formula; symmetry; system; method; remark; calculated bandgap [eV]; lab value
Ni6 Ti7; R-3m; +1.5% (0001) biaxial strain; HISS; -; 0.00; -
alpha-Mg2V2O7; P21/c; -1% strain applied along the [010] axis; r2SCAN+D3(BJ)-ATM; -; 3.58; -
In1 Te2; P-3m1; -; rev-vdW-DF2; -; 0.00; -
Cr1 Mn2 S6 Si1; R3; same cell size and shape as Mn2CrGeS6; HISS; -; 0.00; -
Cr1 F6; R-3; at 6 GPa; HSE06; -; 3.02; -
CaCuO2; Pmmn; -; HSE06; -; 2.86; CaCuO2 (P4/mmm): band gap 1.5 eV
Sr3GeS; Pm-3m; on the lattice of Sr3SnS; PBEsol+SOC; -; 0.00; -
C1 Si1 Sn3; Ima2; at 2 GPa; PBEsol; -; 0.00; -
As2 S2 Te1; R3m; -; r2SCAN+D3(BJ); -; 0.93; -
Co4 Cu1 Ni1 Pt4; Cm; at 1.5 GPa; HSE12s; -; 0.00; -
PbFCl-type GdOCl; -; +1.5% strain applied along the [001] axis; HSE06; -; 5.98; -
Co1 Fe1 Si1; P3m1; +1% (11-20) biaxial strain; PBEsol+DMFT; -; 0.00; -
RbKCl2F12; R-3; +1% biaxial strain in the (11-20) plane; vdW-DF2; -; 3.37; -
Ag2 Au1 Cd1 Sc4; R-3m; +2% strain applied along the [0001] axis; PBEsol; -; 0.00; -
Ba1 Pb2 Zn1; I4/mmm; +1.5% uniaxial deformation along [110], cell otherwise fixed; r2SCAN; -; 0.00; -
Cs2 F5 K1 O1 Sn1; I4mm; -; HSE06; -; 4.71; -
As1 Ga5 N2 Sb2; I-4m2; -; HSE06; -; 0.00; -
Ba3 Fe2 Mg1 O9; P-3m1; -; HSE06; -; 1.11; -
Al2 Cd1 Mn1; I4/mmm; -; HSE06; not the ground state; 0.00; -
Cu2 In3 Sn2; C2/m; -; r2SCAN; -; 0.00; -
O6 Pb2 Sc1 Ta1; P4/mmm; at 16 GPa; vdW-DF-cx; -; 1.81; -
Ag1 Cd1 Cu1 Se2 Si1 Te2; Aem2; -; B1WC; -; 1.06; -
Nb7 Ru1; Im-3m; +4.5% uniaxial deformation along [001], cell otherwise fixed; HSE06; -; 0.00; -
Al1 Ba4 Ga3 Mg4; I4mm; -1.5% strain applied along the [110] axis; r2SCAN; -; 0.00; -